Calculated properties

HSE gives an O vacancy with added 2 Cl near the interface of SiO2 on Si(001) (model 2) (0.8 Å into the Si from interface 1) (remark: one site in one model) a M_tot (spin) for charge state +1 of 1 μ_B and a highest Hirshfeld atomic spin density, on Si, q = +1 of 0.52 μ_B.